Relaxed structures from a DFT study of these cases:
- cleavage on the (101) plane of HfO2 (P21/c); baddeleyite structure, axes a < b < c, β = 100°
- the (101) surface of HfO2 (P21/c); baddeleyite structure, axes a < b < c, β = 100°, cut between atomic planes 1.10 Å apart, with O outermost on both sides

They can include metastable forms, forms that only their symmetry keeps from distorting, and reference structures, such as a clean host or a free molecule. Many lattices were held, and may come from another functional. Learned potentials proposed many of the starting structures, and made any amorphous part.

A slab (20 Hf and 40 O atoms), relaxed in r2SCAN with the first 15 atoms held:
60
Lattice="5.1801 0 0 0 7.931 0 0 0 31" pbc="T T F"
O 1.336 1.582 14.103
O 3.439 6.584 14.055
Hf 4.963 7.923 14.294
Hf 0.217 3.409 14.398
O 3.844 1.819 14.59
O 1.741 4.749 14.637
O 4.331 4.545 15.733
O 1.254 7.474 15.78
Hf 2.807 5.884 15.971
Hf 2.373 1.37 16.076
O 0.849 2.709 16.314
O 3.926 7.711 16.267
O 3.439 2.505 17.41
O 1.336 5.435 17.457
Hf 4.963 3.845 17.649
O 0.31 1.551 7.052
O 3.365 6.748 7.211
O 0.893 5.24 7.506
Hf 5.005 7.707 7.689
Hf 5.021 3.413 7.812
O 3.169 2.63 7.857
Hf 2.377 5.819 8.683
O 1.398 7.654 9.006
O 4.029 4.743 9.103
O 4.084 0.203 9.433
Hf 2.431 1.625 9.393
O 0.798 2.986 9.479
O 1.317 5.636 10.632
O 3.462 2.696 10.732
Hf 4.901 4.16 10.982
Hf 0.206 7.472 11.043
O 1.661 0.958 11.268
O 3.933 5.937 11.39
O 4.288 0.659 12.378
O 1.23 3.648 12.408
Hf 2.793 2.019 12.625
Hf 2.389 5.468 12.7
O 3.901 3.839 12.918
O 0.902 6.832 12.939
Hf 0.215 7.28 17.768
O 3.833 5.659 17.94
O 1.716 0.7 17.981
O 4.275 0.426 19.117
O 1.295 3.385 19.059
Hf 2.798 1.855 19.31
Hf 2.324 5.145 19.356
O 3.931 3.628 19.683
O 0.898 6.605 19.66
O 3.531 6.218 20.714
O 1.291 1.331 20.784
Hf 4.958 7.677 21.015
O 3.825 1.599 21.333
O 1.546 4.623 21.341
Hf 0.091 3.24 21.541
Hf 2.276 1.011 22.544
Hf 2.814 5.742 22.473
O 1.228 7.222 22.458
O 4.079 4.252 22.732
O 3.758 7.486 22.942
O 1.078 2.427 23.134

A slab (20 Hf and 40 O atoms), relaxed in r2SCAN with the first 12 atoms held:
60
Lattice="5.1801 0 0 0 7.931 0 0 0 28.2" pbc="T T F"
O 4.331 4.545 12.96
O 1.254 7.474 13.007
Hf 2.807 5.884 13.198
Hf 2.373 1.37 13.303
O 0.849 2.709 13.541
O 3.926 7.711 13.494
O 3.439 2.505 14.637
O 1.336 5.435 14.684
Hf 4.963 3.845 14.876
Hf 0.217 7.262 14.98
O 1.741 0.67 15.219
O 3.844 5.672 15.171
O 2.264 7.445 5.95
O 4.398 4.707 6.113
O 1.67 3.169 6.411
Hf 2.771 5.683 6.599
Hf 2.741 1.366 6.718
O 4.589 0.565 6.763
Hf 0.206 3.778 7.589
O 1.196 5.61 7.909
O 3.738 2.695 8.002
O 3.691 6.091 8.344
Hf 0.159 7.512 8.3
O 1.794 0.933 8.39
O 1.275 3.592 9.537
O 4.31 0.656 9.638
Hf 2.869 2.117 9.887
Hf 2.384 5.428 9.95
O 0.925 6.839 10.177
O 3.843 3.895 10.286
O 1.359 1.605 11.312
O 3.48 6.55 11.282
Hf 4.977 7.909 11.53
Hf 0.202 3.426 11.604
O 3.869 1.8 11.822
O 1.693 4.785 11.845
O 4.29 0.431 16.323
O 1.284 3.421 16.355
Hf 2.797 1.792 16.576
Hf 2.378 5.246 16.672
O 3.95 3.61 16.849
O 0.888 6.604 16.889
O 1.262 1.351 17.934
O 3.514 6.298 18.038
Hf 4.968 7.747 18.221
Hf 0.268 3.114 18.259
O 3.823 1.581 18.597
O 1.685 4.574 18.572
O 4.234 4.158 19.632
O 1.308 7.234 19.7
Hf 2.82 5.634 19.924
O 1.058 2.572 20.249
O 3.95 7.49 20.253
Hf 2.516 1.199 20.492
Hf 4.972 3.698 21.385
O 1.372 5.18 21.368
Hf 0.324 6.899 21.457
O 3.712 2.208 21.677
O 4.026 5.442 21.852
O 1.52 0.381 22.069

A slab (20 Hf and 40 O atoms), relaxed in r2SCAN with the first 18 atoms held:
60
Lattice="5.1801 0 0 0 7.931 0 0 0 29.8" pbc="T T F"
O 3.439 6.584 12.912
O 1.336 1.582 12.96
Hf 4.963 7.923 13.151
Hf 0.217 3.409 13.255
O 3.844 1.819 13.447
O 1.741 4.749 13.494
O 4.331 4.545 14.59
O 1.254 7.474 14.637
Hf 2.807 5.884 14.828
Hf 2.373 1.37 14.933
O 3.926 7.711 15.124
O 0.849 2.709 15.171
O 3.439 2.505 16.267
O 1.336 5.435 16.314
Hf 4.963 3.845 16.506
Hf 0.217 7.262 16.61
O 1.741 0.67 16.849
O 3.844 5.672 16.801
O 1.969 2.244 6.416
O 1.964 5.266 6.615
Hf 0.789 3.805 6.788
O 4.397 4.741 7.795
O 1.359 7.662 8.023
Hf 2.39 1.459 8.235
Hf 2.809 6.163 8.203
O 3.898 7.908 8.362
O 1.068 3.102 8.58
O 3.584 2.617 9.52
O 1.363 5.665 9.621
Hf 4.942 4.074 9.825
Hf 0.212 7.509 9.831
O 3.863 5.875 10.087
O 1.604 1.028 10.162
O 4.258 0.632 11.234
O 1.236 3.648 11.301
Hf 2.811 2.026 11.465
Hf 2.357 5.464 11.595
O 3.904 3.85 11.761
O 0.858 6.817 11.795
O 4.322 0.437 17.966
O 1.276 3.404 18
Hf 2.823 1.79 18.166
Hf 2.369 5.228 18.296
O 3.944 3.606 18.46
O 0.922 6.622 18.527
O 3.576 6.226 19.599
O 1.317 1.379 19.674
Hf 0.238 3.18 19.936
Hf 4.968 7.676 19.93
O 3.817 1.589 20.14
O 1.596 4.637 20.241
O 4.112 4.152 21.181
O 1.282 7.277 21.399
Hf 2.79 5.795 21.526
Hf 2.371 1.091 21.558
O 3.821 7.523 21.738
O 0.783 2.513 21.966
Hf 4.391 3.449 22.973
O 3.216 1.987 23.146
O 3.211 5.01 23.345

A slab (20 Hf and 40 O atoms), relaxed in r2SCAN with the first 12 atoms held:
60
Lattice="5.1801 0 0 0 7.931 0 0 0 28.2" pbc="T T F"
O 4.331 4.545 12.96
O 1.254 7.475 13.007
Hf 2.807 5.885 13.198
Hf 2.373 1.371 13.303
O 0.849 2.71 13.541
O 3.926 7.711 13.494
O 3.439 2.506 14.637
O 1.336 5.436 14.685
Hf 4.963 3.846 14.876
Hf 0.217 7.262 14.98
O 1.741 0.671 15.219
O 3.844 5.672 15.171
O 4.113 4.84 6.108
O 1.439 7.709 6.322
O 1.123 3.012 6.501
Hf 2.916 6.252 6.72
O 3.965 0.039 6.806
Hf 2.384 1.523 6.791
Hf 5.108 4.022 7.688
O 3.65 2.647 7.927
O 1.362 5.662 7.923
Hf 0.232 7.517 8.252
O 1.647 1.06 8.544
O 3.899 5.917 8.476
O 4.279 0.646 9.605
O 1.236 3.638 9.578
Hf 2.859 2.105 9.918
Hf 2.379 5.403 9.956
O 0.923 6.85 10.138
O 3.856 3.867 10.239
O 1.36 1.608 11.327
O 3.478 6.545 11.289
Hf 4.97 7.903 11.507
Hf 0.208 3.426 11.602
O 3.874 1.796 11.822
O 1.701 4.784 11.852
O 4.291 0.432 16.327
O 1.284 3.42 16.357
Hf 2.798 1.79 16.577
Hf 2.379 5.244 16.672
O 3.95 3.608 16.851
O 0.888 6.602 16.89
O 1.266 1.349 17.94
O 3.513 6.297 18.04
Hf 4.969 7.744 18.223
Hf 0.269 3.111 18.261
O 3.826 1.578 18.601
O 1.689 4.57 18.574
O 4.237 4.156 19.635
O 1.309 7.23 19.702
Hf 2.822 5.63 19.927
O 1.06 2.569 20.252
O 3.952 7.485 20.256
Hf 2.518 1.194 20.491
Hf 4.974 3.694 21.388
O 1.375 5.177 21.373
Hf 0.326 6.895 21.459
O 3.713 2.204 21.677
O 4.029 5.438 21.856
O 1.523 0.376 22.071
